Simulation summary

r2SCAN meta-GGA run on ScZrZnGa (F-43m) finished: distance between the nearest scandium and gallium atoms = 2.88 angstrom, distance between the nearest scandium and zinc atoms = 2.88 angstrom, distance between the nearest zirconium and zinc atoms = 2.88 angstrom
r²SCAN+rVV10 run on Rb6SrBr8 (R-3) finished: average volume per atom = 38.4 A^3/atom
r2SCAN meta-GGA run on BaCaGaF7 (P2/c) finished: mean Ba Bader volume = 23.6 Å3, mean Ca Bader volume = 11.3 Å3, mean Ga Bader volume = 6.4 Å3, mean F Bader volume = 14.0 Å3
r²SCAN+rVV10 run on Ba2SrYSe4 (P2/m) finished: mean Ba Bader volume = 28.1 Å3, mean Sr Bader volume = 19.1 Å3, mean Y Bader volume = 16.8 Å3, mean Se Bader volume = 38.3 Å3
r2SCAN meta-GGA run on Pd2Te (Pnma) finished: Pd 4d partial density of states at the Fermi level per eV per Pd atom = 0.37, Te 5s partial density of states at the Fermi level per eV per Te atom = 0.054, Te 5p partial density of states at the Fermi level per eV per Te atom = 0.54
r2SCAN meta-GGA run on YZrRu2 (P4/mmm) finished: Drude plasma frequency = 5.73 eV, r.m.s. Fermi speed = 7.75 ×10⁵ m/s, λ × ρ0 = 12.0 ×10⁻¹⁶ Ω m², min. plasma freq. = 5.47 eV, maximum plasma frequency = 5.85 eV, resistivity × MFP along the best axis = 11.5 ×10⁻¹⁶ Ω m²
r2SCAN meta-GGA run on Nb2InB (P63/mmc) finished: intensity reflection coefficient at 450 nm = 48 %, intensity reflection coefficient at 550 nm = 46 %, intensity reflection coefficient at 633 nm = 46 %, intensity reflection coefficient at 650 nm = 46 %
r2SCAN meta-GGA run on ScTi3Sn2N2 (P3m1) finished: rigidity modulus = 84.6 GPa, Young modulus = 211 GPa, Poisson coefficient = 0.25, ρ = 6.28 g/cm³, bulk modulus (K) = 138 GPa, elastic anisotropy (universal index) = 0.05
r²SCAN+rVV10 run on Sr6Bi3As (P21/c) finished: density-of-states mass of conduction electrons = 0.13 mₑ, Nc at 300 K = 1.2e+18 cm⁻³, energy separation to the next conduction band = 0.53 eV, effective mass of a hole (m*h) = 1.6 mₑ, density-of-states mass md* for holes = 1.7 mₑ, hole effective density of states (Nv) at 300 K = 5.8e+19 cm⁻³
r²SCAN+U run on FeRuO4 (I41md) finished: effective mass of holes in the a–b plane = 1.4 mₑ, hole effective mass along c = 1.8 mₑ
r2SCAN meta-GGA run on La2Rh4Ga3Sn (P-4m2) finished: DOS at the Fermi level (SOC included) = 0.52 per eV per atom
r2SCAN meta-GGA run on Ca2Au3Sn5 (Cmc21), 119Sn Mössbauer spectroscopy finished: average isomer shift relative to CaSnO3 or SnO2 = 2.40 mm/s
r²SCAN+rVV10 run on Sr3InO (C2/c) finished: CIELAB lightness L* = 71, a* (CIELAB colour) = 4, yellowness (b*) = 7, chroma C* = 8
r²SCAN+U run on Zn2CrWO6 (P21/c) finished: mean Cr spin magnetic moment including the spin polarization it induces = 3 μ_B, mean W spin magnetic moment including the spin polarization it induces = 1 μ_B
HSE06 hybrid DFT run on LaPd2SnBi (P4/nmm) finished: calculated energy gap = 0.00 eV
r²SCAN+SOC run on KCaBeBr5 (C2/c) finished: energy separation of the spin-split valence bands = 0.00 meV, valence-band spin-splitting strength αv = 0.00 eV Å, spin-orbit-induced spin splitting in the conduction band = 0.00 meV, spin-splitting strength α in the conduction band = 0.00 eV Å
r²SCAN+rVV10 run on Cs4K2BiP (P-6m2) finished: Vzz(Bi) = 8.31 ×10²¹ V/m², electric field gradient asymmetry η at the bismuth nucleus = 0.00, Bi quadrupolar coupling constant CQ (absolute value) = 84.8 MHz, highest Bi NQR frequency = 14.1 MHz, Vzz(P) = -0.97 ×10²¹ V/m², electric field gradient asymmetry η at the phosphorus nucleus = 0.00
r²SCAN+rVV10 run on RaGa2Se4 (Cccm) finished: ⟨q_Bader⟩(Ra) = 1.54 e, ⟨q_Bader⟩(Ga) = 1.08 e, ⟨q_Bader⟩(Se) = -0.93 e
r²SCAN shifted to the HSE06 gap run on AgSe2O5 (Pbcn) finished: calculated E_onset − Eg = 0.07 eV, direct-transition absorption onset at α = 10 × 10⁴ cm⁻¹ = 1.75 eV, α_direct at λ = 589 nm = 24 per μm, ideal PCE at 0.5 μm absorber thickness (direct transitions only) = 28.7 %
r2SCAN meta-GGA run on EuPdGe (P21/c) finished: ΔEf = -0.84 eV/atom
r²SCAN+rVV10 run on C17H11Cl3N2O3 (P-1) finished: per-atom electron population of the occupied C(2p) states = 2.6, C 2p-band center vs. VBM (occupied states) = -5.09 eV, per-atom electron population of the occupied H(1s) states = 0.7, H 1s-band center vs. VBM (occupied states) = -5.80 eV, per-atom electron population of the occupied O(2p) states = 4.6, O 2p-band center vs. VBM (occupied states) = -3.47 eV
r2SCAN meta-GGA run on CaPtSb (Pnma) finished: rigidity modulus = 40.2 GPa, Young modulus = 105 GPa, Poisson coefficient = 0.31, ρ = 8.85 g/cm³, bulk modulus (K) = 88.8 GPa, elastic anisotropy (universal index) = 0.28
r2SCAN meta-GGA run on D019 CrCo3 finished: bulk modulus = 168 GPa
r²SCAN+U run on CsTi3Si2O(PO4)6 (C2/c) finished: electron effective mass m* = 17.00 mₑ
r²SCAN+rVV10 run on C18H32O22Y2 (P-1) finished: bulk/shear modulus ratio = 2.41, compressional wave velocity = 4.66 km s⁻¹, transverse speed of sound = 2.41 km s⁻¹, mean sound speed = 2.70 km s⁻¹, θ_Debye = 378 K, minimum phonon thermal conductivity = 1.2 W m-1 K-1
r2SCAN meta-GGA run on Ti9Nb4Al11 (Cmmm) finished: Drude plasma frequency = 2.73 eV, r.m.s. Fermi speed = 3.04 ×10⁵ m/s, λ × ρ0 = 21.9 ×10⁻¹⁶ Ω m², min. plasma freq. = 2.25 eV, maximum plasma frequency = 3.30 eV, resistivity × MFP along the best axis = 15.8 ×10⁻¹⁶ Ω m²
r2SCAN meta-GGA run on Ti4VN4 (I4/m) finished: Drude plasma frequency = 3.51 eV, r.m.s. Fermi speed = 3.71 ×10⁵ m/s, λ × ρ0 = 15.9 ×10⁻¹⁶ Ω m², min. plasma freq. = 3.50 eV, maximum plasma frequency = 3.51 eV, resistivity × MFP along the best axis = 15.7 ×10⁻¹⁶ Ω m²
r²SCAN+rVV10 run on Y5SiTe4 (I4/m) finished: maximum ρλ over the transport axes = 22.2 ×10⁻¹⁶ Ω m²
r²SCAN+SOC run on C3H4KN7O (P21) finished: energy separation of the spin-split valence bands = 0.00 meV, spin-orbit-induced spin splitting in the conduction band = 0.00 meV
r2SCAN meta-GGA run on Mg6Ir2Pd (P-3m1) finished: rigidity modulus = 45.3 GPa, Young modulus = 117 GPa, Poisson coefficient = 0.29, ρ = 7.10 g/cm³, bulk modulus (K) = 92.4 GPa, elastic anisotropy (universal index) = 1.3
r²SCAN+rVV10 shifted to the HSE06 gap run on CsKTl2I4 (P2/m) finished: refractive index extrapolated to infinite wavelength = 1.99, clamped-ion dielectric permittivity ε(∞) = 3.96, n at 589 nm = 2.08, long-wavelength refractive-index anisotropy = 0.021, Δn at 589 nm = 0.028, V-number = 16
r2SCAN meta-GGA run on ScZr3C4 (P2/c) finished: imaginary part of the interband dielectric function at 0.5 eV = 38, imaginary part of the interband dielectric function at 0.75 eV = 21, imaginary part of the interband dielectric function at 1 eV = 22, imaginary part of the interband dielectric function at 1.25 eV = 20, imaginary part of the interband dielectric function at 1.5 eV = 15, imaginary part of the interband dielectric function at 2 eV = 12